When 1T-HfTe2 in P-3m1 (scheme: MBD-FI, parts: layers) is calculated with HSE06 without dispersion (on r2SCAN+D4's structures), the exfoliation energy in HSE06 without a dispersion term is 1.0 meV/Å².
We ran the tool for HSE06 with many-body dispersion on hexagonal I2TeZr2 in P-62c (scheme: MBD-FI, parts: layers) and found that its exfoliation energy in HSE06 without a dispersion term is -2.1 meV/Å².
When rhombohedral Co20Se42Ta in R-3 (scheme: MBD-FI, parts: layers) is calculated with HSE06 without dispersion (on r2SCAN+rVV10's structures), the exfoliation energy in HSE06 without a dispersion term is 4.8 meV/Å².
We ran the tool for HSE06 with many-body dispersion on alpha-molybdenum ditelluride (scheme: MBD-FI, parts: layers) and found that its exfoliation energy in HSE06 without a dispersion term is -0.9 meV/Å².
When triclinic Cu3H2O12Si4 in P-1 (scheme: MBD-FI, parts: layers) is calculated with HSE06 without dispersion (on r2SCAN+U+rVV10's structures), the exfoliation energy in HSE06 without a dispersion term is -4.0 meV/Å².
We ran HSE06 without dispersion (on r2SCAN+rVV10's structures) on 1T-chromium ditelluride (scheme: MBD-FI, parts: layers) and found that its exfoliation energy in HSE06 without a dispersion term is 4.0 meV/Å².
When ScTe3 in P21/m (scheme: MBD-FI, parts: layers) is calculated with HSE06 without dispersion (on r2SCAN+D4's structures), the exfoliation energy in HSE06 without a dispersion term is 1.2 meV/Å².
We ran HSE06 without dispersion (on r2SCAN+D4's structures) on monoclinic INbTe in C2/m (scheme: MBD-FI, parts: layers) and found that its exfoliation energy in HSE06 without a dispersion term is -0.9 meV/Å².
We ran HSE06 without dispersion (on r2SCAN+rVV10's structures) on V7CH3Se14 in P3 (scheme: MBD-FI, parts: layers) and found that its exfoliation energy in HSE06 without a dispersion term is -2.9 meV/Å².
We ran HSE06 without dispersion (on r2SCAN+D4's structures) on HAsO3 in P-1 (scheme: MBD, parts: layers) and found that its exfoliation energy in HSE06 without a dispersion term is 22.6 meV/Å².
We ran HSE06 without dispersion (on r2SCAN+D4's structures) on monoclinic Hf2Te11 in C2/m (scheme: MBD-FI, parts: layers) and found that its exfoliation energy in HSE06 without a dispersion term is 0.1 meV/Å².
We ran HSE06 without dispersion (on r2SCAN+D4's structures) on ZrPo2 in P-3m1 (scheme: MBD-FI, parts: layers) and found that its exfoliation energy in HSE06 without a dispersion term is 2.5 meV/Å².